Simulation summary

Within DFT (PBEsol), K2PdF3Br in Amm2 is found to have a Hill-averaged shear modulus GH of 10.41 GPa, a VRH-averaged elastic modulus E of 27.05 GPa, a Hill-averaged Poisson ratio of 0.299, a longitudinal sound velocity vl (polycrystalline) of 3.083 km s⁻¹ and a polycrystalline transverse sound velocity of 1.650 km s⁻¹.
Ba2AlSnP in P21/m, #11 was studied in PET-OMat-S (machine-learned potential), where its Hill-averaged shear modulus GH equals 15.43 GPa, its VRH-averaged elastic modulus E equals 38.98 GPa, its Hill-averaged Poisson ratio equals 0.264, its longitudinal sound velocity vl (polycrystalline) equals 3.386 km s⁻¹, its polycrystalline transverse sound velocity equals 1.919 km s⁻¹ and its Debye temperature derived from elastic moduli equals 192.8 K.
Within MACE-MPA-0 (machine-learned potential), BaPtTeO6 in P312, #149 is found to have a Hill-averaged shear modulus GH of 38.63 GPa, a VRH-averaged elastic modulus E of 101.2 GPa, a c11 of 171.0 GPa, a c12 of 79.51 GPa, a c13 of 51.07 GPa and a c33 of 118.0 GPa.
SrRhIrGe2 in I-4m2, #119 was studied in PET-MAD-S 1.6 (machine-learned potential), where its Hill-averaged shear modulus GH equals 61.89 GPa, its VRH-averaged elastic modulus E equals 149.7 GPa, its c11 equals 195.0 GPa, its c12 equals 65.82 GPa, its c13 equals 49.54 GPa and its c33 equals 99.48 GPa.
InSbSe2 in C2/c, #15 was studied in MACE-MPA-0 (machine-learned potential), where its Hill-averaged shear modulus GH equals 15.99 GPa, its VRH-averaged elastic modulus E equals 42.99 GPa, its Hill-averaged Poisson ratio equals 0.344, its longitudinal sound velocity vl (polycrystalline) equals 3.428 km s⁻¹, its polycrystalline transverse sound velocity equals 1.670 km s⁻¹ and its Debye temperature derived from elastic moduli equals 182.7 K.
SrPtBr6 in R-3, #148 was studied in DFT (PBEsol), where its Hill-averaged shear modulus GH equals 8.88 GPa, its VRH-averaged elastic modulus E equals 23.86 GPa, its c11 equals 37.62 GPa, its c12 equals 16.97 GPa and its c13 equals 19.36 GPa.
Within r2SCAN meta-GGA, MgYNO in Pca21 (on the lattice of MgLaNO) is found to have a Hill-averaged shear modulus GH of 36.29 GPa, a VRH-averaged elastic modulus E of 88.32 GPa, a Hill-averaged Poisson ratio of 0.217, a longitudinal sound velocity vl (polycrystalline) of 5.141 km s⁻¹ and a polycrystalline transverse sound velocity of 3.091 km s⁻¹.
Within PET-OMat-S+D3(BJ) (machine-learned potential), wurtzite CdTe in P63mc is found to have a Hill-averaged shear modulus GH of 12.22 GPa, a VRH-averaged elastic modulus E of 33.33 GPa, a c11 of 57.72 GPa, a c12 of 35.14 GPa, a c13 of 27.88 GPa and a c33 of 68.49 GPa. In experiments on CdTe (F-43m), the shear modulus is 13.9 GPa (polycrystal) and the Young's modulus is 37.3 GPa.
InSc2Ni in P4/mmm, #123 was studied in MACE-MPA-0 (machine-learned potential), where its Hill-averaged shear modulus GH equals 39.79 GPa, its VRH-averaged elastic modulus E equals 102.3 GPa, its c11 equals 130.0 GPa, its c12 equals 44.15 GPa, its c13 equals 65.37 GPa and its c33 equals 108.5 GPa.
Cd4ZnSe3STe in C2, #5 (ordered, space group C2, 50% unlike pairs) was studied in SevenNet-l3i5 (machine-learned potential), where its Hill-averaged shear modulus GH equals 14.87 GPa, its VRH-averaged elastic modulus E equals 40.25 GPa, its maximum zone-centre vibrational frequency of the computational cell equals 253.3 cm^-1, its configurational energy relative to the ordered Imm2 structure containing 40% unlike pairs equals -0.238 meV/atom, its Hill-averaged Poisson ratio equals 0.353 and its longitudinal sound velocity vl (polycrystalline) equals 3.541 km s⁻¹.
FeSbP in Pmn21, #31 (at the lattice parameters of RuSbP) was studied in SevenNet-l3i5 (machine-learned potential), where its Hill-averaged shear modulus GH equals 42.73 GPa, its VRH-averaged elastic modulus E equals 99.73 GPa, its Hill-averaged Poisson ratio equals 0.167, its longitudinal sound velocity vl (polycrystalline) equals 4.082 km s⁻¹, its polycrystalline transverse sound velocity equals 2.581 km s⁻¹ and its Debye temperature derived from elastic moduli equals 322.6 K.
Si4AsN3O2 in Cc, #9 (ordered, space group P1, 31% unlike pairs) was studied in MACE-MPA-0 (machine-learned potential), where its Hill-averaged shear modulus GH equals 58.99 GPa, its VRH-averaged elastic modulus E equals 148.3 GPa, its maximum zone-centre vibrational frequency of the computational cell equals 920.8 cm^-1, its configurational energy relative to the ordered P1 structure containing 54% unlike pairs equals -56.90 meV/atom, its Hill-averaged Poisson ratio equals 0.257 and its longitudinal sound velocity vl (polycrystalline) equals 7.608 km s⁻¹.
Within MACE-MPA-0 (machine-learned potential), Co2Ni3PtGe6 in Pm is found to have a Hill-averaged shear modulus GH of 38.22 GPa, a VRH-averaged elastic modulus E of 104.9 GPa, a Hill-averaged Poisson ratio of 0.372, a longitudinal sound velocity vl (polycrystalline) of 4.491 km s⁻¹, a polycrystalline transverse sound velocity of 2.025 km s⁻¹ and a Debye temperature derived from elastic moduli of 283.9 K.
Cd2HgS2Te in Cm, #8 was studied in Stillinger-Weber (force field), where its Hill-averaged shear modulus GH equals 26.87 GPa, its VRH-averaged elastic modulus E equals 69.33 GPa, its Hill-averaged Poisson ratio equals 0.290, its longitudinal sound velocity vl (polycrystalline) equals 3.834 km s⁻¹, its polycrystalline transverse sound velocity equals 2.084 km s⁻¹ and its Debye temperature derived from elastic moduli equals 229.0 K.
CdHg3S2Te2 in R3m, #160 was studied in DFT (PBEsol), where its Hill-averaged shear modulus GH equals 13.88 GPa, its VRH-averaged elastic modulus E equals 37.96 GPa, its c11 equals 70.06 GPa, its c12 equals 36.91 GPa, its c13 equals 33.74 GPa and its c33 equals 79.38 GPa.
Within PET-MAD-S 1.6 (machine-learned potential), VNbCN in C2/m, #12 is found to have a Hill-averaged shear modulus GH of 130.1 GPa, a VRH-averaged elastic modulus E of 333.9 GPa, a Hill-averaged Poisson ratio of 0.284, a longitudinal sound velocity vl (polycrystalline) of 7.853 km s⁻¹, a polycrystalline transverse sound velocity of 4.315 km s⁻¹ and a Debye temperature derived from elastic moduli of 662.6 K.